At the PBE0-D3(BJ)//ωB97X-D3(BJ) level, gaseous BCl2(NC4H8) (name: dichloro(pyrrolidino)borane) (remark: not checked against measurements; the ion is at best metastable) shows an anion vertical detachment energy of 0.79 eV.

According to B2GP-PLYP-D3(BJ)//ωB97X-D3(BJ), gaseous CoCp(CO)(NCMe) (name: (acetonitrile)(carbonyl)(cyclopentadienyl)cobalt) (remark: not checked against measurements; spin-contaminated) has an anion vertical detachment energy (the anion is in loosely held pieces) of 1.55 eV.

According to r²SCAN-D4//ωB97X-D3(BJ), gaseous SiF3(iPr-amd) (name: (N,N'-diisopropylacetamidinato)trifluorosilane) (remark: not checked against measurements; the ion is at best metastable) has an anion vertical detachment energy of 1.35 eV.

According to B2GP-PLYP-D3(BJ)//ωB97X-D3(BJ), gaseous MoCl3(NCMe) (name: (acetonitrile)trichloromolybdenum) (remark: not checked against measurements) has an anion vertical detachment energy (the anion is rearranged) of 3.02 eV.

According to ωB97M-V//ωB97X-D3(BJ), gaseous SeH(hmds) (name: (bis(trimethylsilyl)amido)hydridoselenium) (remark: not checked against measurements; spin-contaminated) has an anion vertical detachment energy of 2.75 eV.

At the B2GP-PLYP-D3(BJ)//ωB97X-D3(BJ) level, gaseous RuO4 (name: ruthenium tetroxide) (remark: not checked against measurements; the double hybrid and the other functionals disagree; this method's vertical and adiabatic electronic energies are in an impossible order, so at least one is poor) shows an anion vertical detachment energy of 2.03 eV.